Calculated properties

| Crystal | Symmetry | Case | Functional | Remark | Result |
|---|---|---|---|---|---|
| Ag3NO3Se | R3c | Br_O, site fraction 1/12 | LDA | doubtful: it includes the strain energy of another functional's geometry | substitution energy 1.05 eV |
| Ti2ZrHfN4 (11-20) | R-3m | 7.8-Å-thick slab | TM | - | density of states within about 0.2 eV of the Fermi level 0.513 states/eV per atom |
| InZr3CN | P-3m1 | neutral V_Zr (next to 3 C), 36-atom host supercell | r²SCAN | - | density of states within about 0.4 eV of the Fermi level 0.417 states/eV per atom |
| Zn4Ag3Pt | P4/mmm | - | PBEsol | - | volume 14.9 Å³ per atom |
| HfTiNbPd | P4mm | (110) surface, 9.2 Å film | MVS | - | work function 4.29 eV |
| V2KCl6 | P-31m | - | SevenNet-0 (machine-learned potential) | - | elastic constant C44 5.85 GPa; Poisson's ratio (Hill average) 0.315; longitudinal speed of sound in a polycrystal 3.326 km/s; transverse speed of sound in a polycrystal 1.730 km/s; elastic Debye temperature 190.4 K |
| AuPd6Pt | P4/mmm | - | HISS | - | density of states within about 0.4 eV of the Fermi level 0.998 states/eV per atom |
| Ti3HfC2N2 (11-20) | R3m | 4.6-Å-thick slab | HSE06 | - | work function 3.46 eV |